Simulation summary

Formula & Case & Functional & Remark & Result \\
\hline
α-cristobalite SiO2(101) with 4.9 single silanols per nm² & reaction O-Ge(OEt)3* + NH3 → O-Ge(NH2)(OEt)2* + EtOH (co-reactant's ligand exchange; following O-H* + Ge(OEt)4 → O-Ge(OEt)3* + EtOH; the grafted Ge is bonded to one O of the surface), 1.63 nm² cell & transition-state theory on HSE06-D3(BJ)//r²SCAN+rVV10 with a CCSD(T) cluster correction & r2SCAN+rVV10 missed its lab check on barriers; a higher saddle may lie on the way; the products lie above the transition state & decadic logarithm of the rate of passage over the barrier (s⁻¹ per empty site) starting from gas at 1 Torr and 100 °C -3.7; decadic logarithm of the rate of passage over the barrier (s⁻¹ per empty site) starting from gas at 1 Torr and 200 °C -2.8; decadic logarithm of the rate of passage over the barrier (s⁻¹ per empty site) starting from gas at 1 Torr and 300 °C -2.2; decadic logarithm of the rate of passage over the barrier (s⁻¹ per empty site) starting from gas at 1 Torr and 400 °C -1.8; decadic logarithm of the unimolecular rate constant (s⁻¹) for reaction of the adsorbed complex at 100 °C -2.0; decadic logarithm of the unimolecular rate constant (s⁻¹) for reaction of the adsorbed complex at 200 °C 0.8 \\
stepped Si(001)-(2×1) with rebonded SB steps, H-terminated except at the reaction site & reaction SbH3(g) → SbH2* + H* (dissociative adsorption) at the two atoms of the upper terrace's last dimer (bare Si and bare Si), 4.73 nm² cell & transition-state theory on HSE06-D3(BJ)//r²SCAN+rVV10 with a CCSD(T) cluster correction & r2SCAN+rVV10 missed its lab check on barriers; a barrierless path may exist; a lower path may exist & decadic logarithm of the rate per available site in 1/s, from the gas phase over the barrier, at 1 Torr and 400 °C 2.6; decadic logarithm of the rate per available site in 1/s, from the gas phase over the barrier, at 1 Torr and 600 °C 2.6; decadic logarithm of the rate per available site in 1/s, from the gas phase over the barrier, at 1 Torr and 800 °C 2.7; decadic logarithm of the rate per available site in 1/s, from the gas phase over the barrier, at 1 Torr and 1000 °C 2.8; log k (base 10, s⁻¹) referenced to the adsorbed state, T = 400 °C 11.5 \\
β-Si3N4(0001) with 6.0 NH2 and 6.0 NH per nm² & etch step (*N)2SiF2 + PF3(g) → (*N)SiF3 + *N(PF2) (PF3 breaking the Si-N back bond; once the site has reacted with 1 HF; the site also has a dative bond to *NH2), 1.50 nm² cell & transition-state theory on HSE06-D3(BJ)//r²SCAN+rVV10 with a ωB97M-V cluster correction & r2SCAN+rVV10 missed its lab check on barriers; other bonds change too & log base 10 of the number of barrier crossings per second per open site from the gas at 25 °C and 1 Torr -32.7; log base 10 of the number of barrier crossings per second per open site from the gas at 250 °C and 1 Torr -18.4; log base 10 of the number of barrier crossings per second per open site from the gas at 600 °C and 1 Torr -10.6; decadic logarithm of the barrier-crossing rate constant in s⁻¹ from the adsorbed state at 25 °C -28.6; decadic logarithm of the barrier-crossing rate constant in s⁻¹ from the adsorbed state at 250 °C -11.6; decadic logarithm of the barrier-crossing rate constant in s⁻¹ from the adsorbed state at 600 °C -2.5 \\
Ge(111) with one Br on each top Ge atom & etch step (*Ge)3GeBr + NH3(g) → (*Ge)3Ge(NH2) + HBr(g) (NH3 replacing Br), 1.25 nm² cell & transition-state theory on RPBE//r²SCAN+rVV10 & r2SCAN+rVV10 missed its lab check on barriers; a higher saddle may lie on the way; other bonds change too & log10 of the rate in s⁻¹ at which a free site reacts over the barrier with the gas at 1 Torr, 25 °C -28.2; log10 of the rate in s⁻¹ at which a free site reacts over the barrier with the gas at 1 Torr, 250 °C -15.6; log10 of the rate in s⁻¹ at which a free site reacts over the barrier with the gas at 1 Torr, 600 °C -8.7 \\